monoclinic CdS2Sn (space group Cm, no. 8) (with the lattice vectors of SnZnS2) was studied in PBE+D3(BJ) (remark: without LO-TO splitting), where its top zone-centre optical mode equals 325 cm⁻¹.
Within PBE+U, monoclinic Li4Mn3O8Sc (space group C2/m, no. 12) is found to have a formation energy per atom of -2.43 eV per atom.
Within rev-vdW-DF2, monoclinic Mo2Te8TiW (space group Cm, no. 8) ((100) biaxial strain, ε = +1%) is found to have a lattice parameter along the a axis of 28.11 Å, a unit-cell edge length b of 3.605 Å, a c-axis length of 6.277 Å, a density of 7.736 g/cc, an average nearest-neighbor distance of 2.744 Å and a shortest W–neighbor distance in the first coordination shell of 2.747 Å.
rhombohedral HfSi5Ta2Ti2 (space group R3m, no. 160) was studied in DFT-PBE, where its average volume per atom equals 17.3 A^3/atom.